- Ga3Al2PSb4(11-20) surface (space group No. 160), 8.5 Å film: DFT-r2SCAN electron affinity 3.99 eV
- MgSnP(1 0 0) surface (space group No. 129), 13.1 Å film: DFT-PBEsol calculated band gap 0.00 eV
- AlB2-type titanium diboride, titanium-site indium (In_Ti), 1 in 8: DFT-r2SCAN density of states within about 0.4 eV of the Fermi level 0.150 states/eV per atom
- Pt2Co4Ni3IrAl10 (space group No. 8): DFT-PBEsol formation energy -0.70 eV/atom
- SrAu3Sn3 (space group No. 59): r2SCAN+SOC density of states within about 0.4 eV of the Fermi level 0.328 states/eV per atom
- MgSnSi2O6 (space group R3), sheet, 2 layers: r2SCAN+rVV10 mean electron effective mass 1.11 m_e
- Co5NiCu(11-20) surface (space group No. 160), 4.9 Å film: DFT-PBEsol density of states within about 0.2 eV of the Fermi level 1.102 states/eV per atom, spin polarisation near the Fermi level -68.88 %, largest spin moment on one atom 1.897 μB
- Cs2Cu2CrTe4 (space group No. 12): DFT-HSE06 net magnetic moment 0.31 μB/atom
- Ti2NbGe2 (space group No. 127), neutral niobium-on-titanium antisite defect (Nb_Ti), 40-atom cell: DFT-HSE06 density of states within about 0.4 eV of the Fermi level 0.368 states/eV per atom
- LaScPd6 (space group No. 123), neutral scandium-site vacancy (V_Sc), 32-atom cell, from the pure elements: DFT-r2SCAN formation energy 5.07 eV
- Ga3Al2P2Sb3 (space group No. 160), neutral antimony-on-gallium antisite defect (Sb_Ga) (next to 1 P and 3 Sb), 30-atom cell, from the pure elements: PET-OMat-S (machine-learned potential) formation energy 2.01 eV
- Mg2LaZn3 (space group No. 191): DFT-PBEsol density of states within about 0.4 eV of the Fermi level 0.444 states/eV per atom
- NbRhAl2, (110)-oriented slab, about 8 Å thick (on the ordered crystal's own axes), with Cu for the outermost Al: DFT-r2SCAN work function 4.37 eV
- HfSn4SSe9, selenium-site chlorine (Cl_Se) (site 2 of 9) in a sheet, 1 in 18: AM05 (remark: doubtful: it includes the strain energy of another functional's geometry) substitution energy -1.22 eV
- Mg2PdAl(0001) surface (space group No. 194), 4.3 Å film: BLYP (remark: doubtful) work function 2.37 eV
- AuSnSb (space group R3): r2SCAN+SOC density of states within about 0.4 eV of the Fermi level 0.433 states/eV per atom